Task: estimate the HSE06 result for Se vacancy in Ga2SnSe4 in Cccm (site 8l at 0.23 0.92 0) (remark: further charges may be stable; The perfect crystal gains by a distortion that a defect or a carrier set off in another calculation, so it is probably unstable at 0 K, and these numbers are for the undistorted form).
Answer: transition level above valence band (+2/0) 0.99 eV and transition level below conduction band (+2/0) 1.03 eV

Task: estimate the HSE06 result for a nitrogen-for-oxygen substitution (N_O) in α-GaAgO2.
Answer: transition level above valence band (0/-1) 0.63 eV and transition level below conduction band (0/-1) 1.39 eV

Q: What does r2SCAN give for hydrogen in an interstitial position (H_i) in h-BN?
A: The transition level above valence band (+1/-1) is 2.46 eV.

Q: What does PBE0 give for N on O's site next to N on O's site in θ-Al2O3 in C2/m?
A: The transition level above valence band (+3/+2) is 1.41 eV, the transition level above valence band (+2/0) is 1.94 eV and the transition level above valence band (0/-2) is 4.35 eV.

Task: estimate the r2SCAN+rVV10 with HSE06 band edges result for a fluorine-for-tellurium substitution (F_Te) in orthorhombic KNaTe (potassium sodium telluride) in #62.
Answer: transition level above valence band (+1/0) 2.04 eV and transition level below conduction band (+1/0) 0.85 eV

Task: estimate the HSE06 result for interstitial Ti in PbTi2O6 in C2/m (remark: further charges may be stable).
Answer: transition level above valence band (+1/0) 2.22 eV and transition level below conduction band (+1/0) 0.00 eV

Q: What does r2SCAN with HSE06 band edges give for a sulfur-for-arsenic substitution (S_As) in hexagonal Na3As (sodium arsenide) in #194 (remark: further charges may be stable)?
A: The transition level above valence band (+1/0) is 0.73 eV and the transition level below conduction band (+1/0) is 0.01 eV.

Task: estimate the r2SCAN result for the vacancy-hydrogen pair (V_O–H_i) in rutile TiO2 (remark: sensitive to the host's soft mode; v_O–H_i(+3) may not be converged; the atom fills the vacancy).
Answer: transition level above valence band (+3/+1) 1.84 eV

Task: estimate the r2SCAN with HSE06 band edges result for a carbon-for-phosphorus substitution (C_P) in monoclinic Be2Ge2As3P in #5.
Answer: transition level above valence band (0/-1) 0.04 eV and transition level below conduction band (0/-1) 1.29 eV

Q: What does HSE06 give for S vacancy in Ca5SeS4 in C2/m (site 4i at 0.4 0 0.1) (remark: further charges may be stable)?
A: The transition level above valence band (+2/+1) is 1.60 eV, the transition level below conduction band (+2/+1) is 1.64 eV, the transition level above valence band (+1/0) is 2.61 eV and the transition level below conduction band (+1/0) is 0.63 eV.

Q: What does HSE06 give for a selenium vacancy (V_Se) in cubic ZnBe3Se4 (zinc beryllium selenide) in #215 (remark: further charges may be stable)?
A: The transition level above valence band (+2/0) is 1.51 eV, the transition level below conduction band (+2/0) is 2.05 eV, the transition level above valence band (0/-1) is 2.92 eV, the transition level below conduction band (0/-1) is 0.64 eV, the transition level above valence band (-1/-2) is 3.23 eV and the transition level below conduction band (-1/-2) is 0.33 eV.

Task: estimate the r2SCAN with HSE06 band edges result for a lithium vacancy (V_Li) in monoclinic LiAuF4 (lithium gold fluoride) in #15 (remark: further charges may be stable).
Answer: transition level above valence band (0/-1) 1.67 eV and transition level below conduction band (0/-1) 2.67 eV

Q: What does r2SCAN with HSE06 band edges give for a nitrogen-for-selenium substitution (N_Se) in orthorhombic CuScHfSe4 (copper scandium hafnium selenide) in #74 (site multiplicity 8, Wyckoff letter h, frac. coords 0 0.01 0.25)?
A: The transition level above valence band (0/-1) is 0.01 eV and the transition level below conduction band (0/-1) is 0.58 eV.

Q: What does r2SCAN+rVV10 with HSE06 band edges give for an indium-for-cadmium substitution (In_Cd) in rhombohedral Cd5SeS4 in #160 (site 3a: 0 0 0)?
A: The transition level above valence band (+1/0) is 1.69 eV and the transition level below conduction band (+1/0) is 0.02 eV.

Q: What does HSE06 give for Sc on Y's site in YScO3 in Pnma?
A: The transition level above valence band (0/-1) is 5.52 eV, the transition level below conduction band (0/-1) is 0.81 eV, the transition level above valence band (-1/-2) is 5.96 eV and the transition level below conduction band (-1/-2) is 0.37 eV.

Task: estimate the HSE06 result for Ba on Au's site in Na2AuSb in Cmcm (remark: further charges may be stable).
Answer: transition level above valence band (+1/0) 0.67 eV and transition level below conduction band (+1/0) 0.00 eV

Q: What does PBE0 give for the aluminum-hafnium pair (Al_Ge–Hf_Ge) in α-quartz GeO2 (remark: the host may rearrange around Al_Ge–Hf_Ge(+1))?
A: The transition level above valence band (+1/0) is 0.86 eV.

Task: estimate the r2SCAN+rVV10 with HSE06 band edges result for Ni on In's site in Ag2In2SeS3 in C2.
Answer: transition level above valence band (0/-1) 0.82 eV and transition level below conduction band (0/-1) 0.53 eV

Task: estimate the HSE06 result for Se vacancy in Y2TeSe2 in Immm (remark: further charges may be stable).
Answer: transition level above valence band (+2/+1) 1.41 eV, transition level below conduction band (+2/+1) 0.73 eV, transition level above valence band (+1/0) 1.88 eV and transition level below conduction band (+1/0) 0.25 eV

Q: What does HSE06 give for a cadmium vacancy (V_Cd) in orthorhombic Cd4Se3S in #31 (site 2a: 0 0.16 0) (remark: further charges may be stable)?
A: The transition level above valence band (+2/0) is 0.60 eV, the transition level below conduction band (+2/0) is 1.12 eV, the transition level above valence band (0/-2) is 0.87 eV and the transition level below conduction band (0/-2) is 0.86 eV.

Q: What does PBE0 give for Mg on Sc's site next to Mg on Sc's site in cubic Sc2O3 in Ia-3 (remark: the host may rearrange around Mg_Sc–Mg_Sc(+2); the host may rearrange around Mg_Sc–Mg_Sc(+1))?
A: The transition level above valence band (+2/+1) is 0.62 eV.

Task: estimate the PBE0 result for O on F's site next to interstitial F in CaF2 in Fm-3m (remark: O_F–F_i(+2) has rearranged away from the named sites; O_F–F_i(+1) has rearranged away from the named sites).
Answer: transition level above valence band (+2/+1) 1.01 eV

Q: What does DD-RSH-CAM give for a lanthanum-for-gallium substitution (La_Ga) in wurtzite GaN in #186?
A: The transition level above valence band (+1/0) is 0.60 eV and the transition level below conduction band (+1/0) is 3.03 eV.

Task: estimate the r2SCAN with HSE06 band edges result for a copper-for-beryllium substitution (Cu_Be) in antifluorite Be2C.
Answer: transition level above valence band (0/-1) 0.05 eV and transition level below conduction band (0/-1) 1.86 eV